- zinc thioaluminate (ZnAl2S4) [I-4, no. 82], (1 2 1) slab: r2SCAN surface energy per unit area 0.77 J m-2
- Ga11Ca3 [Immm, no. 71], (0 1 1) slab: r2SCAN surface energy per unit area 0.73 J m-2
- Nb3TeBr3Cl4 [P3m1], (0001) surface: r²SCAN+rVV10 surface energy per unit area 0.11 J m-2
- Cu2HfGa [P63/mmc], (10-12) surface: r2SCAN surface energy per unit area 2.00 J m-2
- SnCd2As4 [Pnma, no. 62], (0 0 1) slab: r2SCAN surface energy per unit area 0.34 J m-2
- ZrKS2 [R-3m, no. 166], (0001) slab: r2SCAN surface energy per unit area 0.54 J m-2
- Ce2FeRu3 [R-3m], (12-32) surface: r²SCAN+rVV10 surface energy per unit area 1.95 J m-2
- U2Ru2Sn [P4/mbm], (310) surface: r2SCAN surface energy per unit area 1.34 J m-2